Simulation summary

ordered Ba0.5Sr0.5Hf0.5Ti0.5O3 (space group Pmmm) by PBE → highest zone-centre vibration of the computed cell 756.0 cm⁻¹
CuAu-ordered AlGaAs2 (space group P-4m2) by PBE → highest zone-centre vibration of the computed cell 358.8 cm⁻¹, energy of mixing from GaAs and AlAs in the F-43m structure 2.815 meV/atom
Cd3ZnS4 (space group P-43m) by Stillinger-Weber (force field) → highest zone-centre vibration of the computed cell 417.0 cm⁻¹
GaKCs2Cl6 (space group F-43m) by PBEsol → highest zone-centre vibration of the computed cell 307.1 cm⁻¹
Ti4PbSrBa2O12 (space group Cm) by MACE-MPA-0 (machine-learned potential) → highest zone-centre vibration of the computed cell 780.6 cm⁻¹, energy of mixing from BaSrTi2O6 and BaPbTi2O6 in the Cm structure -1.292 meV/atom
AlInGa2As4 (space group P-42m) by PBEsol → highest zone-centre vibration of the computed cell 348.4 cm⁻¹, energy of mixing from InGa3As4 and Al3InAs4 in the P-43m structure 2.305 meV/atom
TaAlPb2O6 (space group Fm-3m) by r2SCAN → highest zone-centre vibration of the computed cell 832.9 cm⁻¹, Poisson's ratio (Hill average) 0.277, longitudinal speed of sound in a polycrystal 5.744 km/s, transverse speed of sound in a polycrystal 3.191 km/s, elastic Debye temperature 461.2 K
ordered Hf0.5Ti0.5O2 (space group I4_1md) by PBEsol → highest zone-centre vibration of the computed cell 805.1 cm⁻¹, energy of mixing from TiO2 and HfO2 in the P42/mnm structure 19.08 meV/atom
ordered Hf0.125Zr0.125Ti0.75O2 (space group Pmmm) by MACE-MPA-0 (machine-learned potential) → highest zone-centre vibration of the computed cell 762.2 cm⁻¹
Rb2ClBr (space group P4/mmm) by PBE → highest zone-centre vibration of the computed cell 95.37 cm⁻¹
Ga6SeS5, sheet by PBE → highest zone-centre vibration of the computed cell 349.6 cm⁻¹
cubic antiperovskite Ca3NSb by r2SCAN → highest zone-centre vibration of the computed cell 432.6 cm⁻¹